Calculated properties

With rev-vdW-DF2, we obtain for the band of the bend of GeH bonded to B, Ge and two Si (2 modes per cell) at the reacting site after the step BH3(g) → BH2* + H* (at the two atoms of one dimer (bare Ge and bare Ge)) on bare Si(001)-2×1 (2.4 nm² cell) (remark: the product may have lower forms) an intensity-weighted band centre (harmonic) of 526 1/cm.